First-principles data

When a CrFe3Zn2O8(01-12) slab [No. 166] is calculated with r2SCAN+U, the adsorption energy of H2O on a metal or metalloid ion is -1.34 eV, the adsorption energy of CO on a metal or metalloid ion is -0.64 eV and the adsorption energy of CO on a metal or metalloid ion less that of H2O is 0.69 eV. When the (011) surface of Mg2MnWO6 [P-1] (on: cation) is calculated with r2SCAN meta-GGA (remark: with the H2O split), the adsorption energy of H2O on a metal or metalloid ion is -1.77 eV and the adsorption energy of CO on a metal or metalloid ion less that of H2O is 1.21 eV.